First-principles data

| compound | space group | system | measured | functional | energy of formation [eV/atom] |
|---|---|---|---|---|---|
| orthorhombic CuAuS | Cmme | - | - | r2SCAN meta-GGA | -0.12 |
| triclinic CdPd₇Se₁₆O₄₀ | P1̄ | - | - | HSE06+D3 | -0.67 |
| tetragonal Nb₄VSi₃ | I4/mcm | - | - | r2SCAN meta-GGA | -0.71 |
| monoclinic Sr₅Ge₂N₆ | C2/c | - | - | r2SCAN meta-GGA | -0.80 |
| monoclinic Ag₈In₈Te₇Se₈Cl | C2 | - | - | HSEsol | -0.42 |
| monoclinic Bi₇ReSb₂₄Se₄₈ | Cm | - | - | r2SCAN+rVV10 | -0.27 |
| cubic ZnCoAl₄O₈ | F4̄3m | - | - | r2SCAN+U | -2.91 |
| orthorhombic Ba₃SiS₅ | Pnma | - | - | r2SCAN+rVV10 | -2.05 |
| Zn7Ni8FeO16 | R-3m | - | - | r2SCAN+U | -1.40 |
| triclinic Ag₂Hf(PO₄)₂ | P1̄ | without spin polarization | - | r2SCANh | -2.30 |
| monoclinic Sc₄SnO | C2/c | - | - | r2SCAN meta-GGA | -1.30 |
| afwillite (Ca₃Si₂O₆(OH)₂·2H₂O) | - | - | Ca3Si2O7(H2O)3 (phase not stated): formation enthalpy = -4782.3 kJ/mol (298 K) | r2SCAN meta-GGA | -2.35 |
| monoclinic Ta₅Mo₁₁ | Pm | - | - | r2SCAN meta-GGA | -0.12 |
| CrNi15Sb4 | P21/m | - | - | r2SCAN meta-GGA | -0.06 |
| monoclinic Ag₂HgSnSeS₃ | Cm | - | - | r2SCAN meta-GGA | -0.30 |
| Zr36H | P3m1 | no spin | - | r2SCAN meta-GGA | 0.00 |